At the r²SCAN level, palmierite-type Sr₃V₂O₈ shows a density of 4.48 g/cm³, an energy above competing phases of -90 meV/atom and a cohesive energy of 6.01 eV/atom. At the r²SCAN level, ZnGaPS in R3m shows a density of 4.11 g/cm³, an energy above competing phases of 25 meV/atom and a cohesive energy of 3.38 eV/atom. At the r²SCAN level, BaRu3O12 in R3c shows a density of 2.96 g/cm³, an energy above competing phases of 123 meV/atom, a cohesive energy of 4.49 eV/atom and a states at Fermi level of 0.75 per eV per atom. At the r²SCAN+rVV10 level, CuTaF₆ in R-3 shows a density of 5.65 g/cm³, an energy above competing phases of 61 meV/atom and a cohesive energy of 5.14 eV/atom. According to r²SCAN, CdZnSe₂ in P-4m2 has a density of 5.44 g/cm³, an energy above competing phases of 15 meV/atom and a cohesive energy of 2.69 eV/atom. According to r²SCAN+rVV10, RbSnTe₂ in I4/mcm has a density of 5.28 g/cm³, an energy above competing phases of 36 meV/atom, a cohesive energy of 3.00 eV/atom and a states at Fermi level of 0.27 per eV per atom. According to r²SCAN+rVV10, In₃AsSe₆ in P2₁/m (no spin) has a density of 5.91 g/cm³ and a cohesive energy of 3.25 eV/atom. At the r²SCAN level, Ca₅CePd₆ in Cmmm shows a density of 6.18 g/cm³, an energy above competing phases of 9 meV/atom, a cohesive energy of 3.93 eV/atom and a states at Fermi level of 0.48 per eV per atom. At the r²SCAN+rVV10 level, La₅Zn₂O₂ in Ima2 shows a density of 6.09 g/cm³, an energy above competing phases of 74 meV/atom, a cohesive energy of 4.82 eV/atom and a states at Fermi level of 0.54 per eV per atom. At the r²SCAN+rVV10 level, AlTe in I4/mmm shows a density of 5.17 g/cm³, an energy above competing phases of 187 meV/atom, a cohesive energy of 3.38 eV/atom and a states at Fermi level of 0.08 per eV per atom. At the HSE06 level, La₂₄Al₇SbO₄₈ in Cm shows a density of 5.84 g/cm³ and an energy above competing phases of 36 meV/atom. According to r²SCAN, TiS in P4/nmm has a density of 4.10 g/cm³, an energy above competing phases of 170 meV/atom, a cohesive energy of 5.30 eV/atom and a states at Fermi level of 0.67 per eV per atom. Experiment gives TiS (P63/mmc) a density of 4.57 g/cm³ (x-ray). According to r²SCAN+rVV10, TlTmTe₂ in R-3m has a density of 7.81 g/cm³ and an energy above competing phases of -51 meV/atom. As measured, it has a density of 7.58 g/cm³ (α-NaFeO2 type, X-ray density). At the r²SCAN level, ScAl₃N₄ in Amm2 shows a density of 3.31 g/cm³, an energy above competing phases of 201 meV/atom and a cohesive energy of 5.81 eV/atom. At the r²SCAN level, Ga5As3Te3 in Pmm2 shows a density of 5.42 g/cm³, an energy above competing phases of 18 meV/atom and a cohesive energy of 3.10 eV/atom. According to r²SCAN+rVV10, Cs₂BH₄ in P2₁/m has a density of 2.27 g/cm³, an energy above competing phases of 28 meV/atom, a cohesive energy of 2.84 eV/atom and a states at Fermi level of 0.17 per eV per atom.